We ran RPBE ΔSCF on r2SCAN+rVV10 geometries on a surface Rh atom (bonded to H and 9 Rh, and to C of the adsorbate; 0.2 Å above the adsorbate-free surface's top heavy atom) beside reacted HCOOH (split into CHO2 (on Rh) and H (on Rh)) on pristine rhodium (111) substrate (surface concentration Γ = 1.01 nm⁻²) (remark: other products may be lower) and found that its Rh 3d5/2 core-electron binding energy (CEBE) from E<sub>F</sub> on a scale anchored to one measured line is 307.32 eV and its Rh 3d5/2 binding energy shift relative to the substrate peak is 0.10 eV.